Calculated properties

CaNi2O3(O2) [Pmmn], (021) face, 2 O termination above O | r²SCAN | sphere-integrated magnetisation of the outermost nickel atoms 1.60 μB
Y3Co2(010) surface [Pnnm], Co termination above Y | r²SCAN | sphere-integrated magnetisation of the outermost cobalt atoms 1.65 μB
EuBN2 [R-3c], (01-12) surface, ending in Eu over N | r²SCAN | sphere-integrated magnetisation of the outermost europium atoms 6.32 μB
Ce3AlVS7(10-10) surface [P6_3], S termination above S and Ce | r²SCAN | sphere-integrated magnetisation of the outermost cerium atoms 1.01 μB | sphere-integrated magnetisation of the outermost vanadium atoms 2.15 μB
NaCuZr2F11(011) surface [P-1], a half-occupied layer of F termination above 2 F | r²SCAN | sphere-integrated magnetisation of the outermost copper atoms 0.79 μB
Ce3B2N4(001) surface [Immm], Ce termination above 2 N | r²SCAN | sphere-integrated magnetisation of the outermost cerium atoms 0.79 μB
C12H8MnN4S2(010) surface [C2/c], 4 H (out of MnH4S2) termination above 2 C, 2 C, 2 C, 2 C, 2 H, C2N2, 2 H, MnS2 (out of MnH4S2) and 2 C | r2SCAN+rVV10 | sphere-integrated magnetisation of the outermost manganese atoms 3.99 μB
CaV2O4(001) surface [Fddd], a half-occupied layer of Ca termination above 2 O | r2SCAN+U | sphere-integrated magnetisation of the outermost vanadium atoms 1.46 μB
Eu2Cu(SO4)2(TeO3)2(010) surface [P-1], O termination above O and EuSO2Te | r²SCAN | sphere-integrated magnetisation of the outermost europium atoms 6.11 μB | sphere-integrated magnetisation of the outermost copper atoms 0.45 μB
Ti3Bi2(01-12) surface [R-3m], Bi termination above Ti | r²SCAN | sphere-integrated magnetisation of the outermost titanium atoms 0.84 μB
Ba2IrO4(101) surface [I4/mmm], a half-occupied layer of O termination above Ba | r²SCAN | sphere-integrated magnetisation of the outermost iridium atoms 0.77 μB
AgCu2O2(SO4)2 [C2/m], (001) surface, ending in half a plane of AgO2 over S | r²SCAN | sphere-integrated magnetisation of the outermost oxygen atoms 0.00 μB
Ag2NiO2(110) surface [C2/m], O termination above Ag | r²SCAN | sphere-integrated magnetisation of the outermost nickel atoms 0.81 μB
RbAuUSe3(011) surface [Cmcm], Au termination above Se | r2SCAN+rVV10 | sphere-integrated magnetisation of the outermost uranium atoms 2.04 μB
Ti5CuSb2(101) surface [I4/mcm], Ti termination above Sb | r²SCAN | sphere-integrated magnetisation of the outermost titanium atoms 0.90 μB
CoIn2(11-1) surface [P-1], In termination above Co | r²SCAN | sphere-integrated magnetisation of the outermost cobalt atoms 1.65 μB
Ni2Pd5(107) surface [I4/mmm], NiPd2 termination above Pd | r²SCAN | sphere-integrated magnetisation of the outermost nickel atoms 1.11 μB | sphere-integrated magnetisation of the outermost palladium atoms 0.30 μB
AgVP2S6(010) surface [P2/c], Ag termination above 2 S | r2SCAN+rVV10 | sphere-integrated magnetisation of the outermost vanadium atoms 1.69 μB
BaCaCoN2(001) surface [C2/m], Ba termination above N | r²SCAN (remark: The ionisation energy lies outside the usual range, so it may be wrong) | sphere-integrated magnetisation of the outermost cobalt atoms 1.70 μB
phosphophyllite (Zn2Fe(PO4)2·4H2O), (10-1) face, H termination above a half-occupied layer of H and H | r2SCAN+U | sphere-integrated magnetisation of the outermost iron atoms 3.50 μB
Ta6Mo5Mn(101) surface [Immm], a half-occupied layer of MoMn termination above 2 Ta | r²SCAN | sphere-integrated magnetisation of the outermost manganese atoms 4.10 μB
ZrFe6Ge4(01-12) surface [R-3m], Ge termination above 2 Fe | r²SCAN | sphere-integrated magnetisation of the outermost iron atoms 2.92 μB
Mn(SO4)2 (manganese(IV) sulfate) [C2/m], (010) face, 2 O termination above MnS2O4 | r2SCAN+U+rVV10 | sphere-integrated magnetisation of the outermost manganese atoms 2.75 μB
AgNiF5 [C2/c], (100) surface, ending in F over F and AgNiF | r2SCAN+U | sphere-integrated magnetisation of the outermost nickel atoms 1.69 μB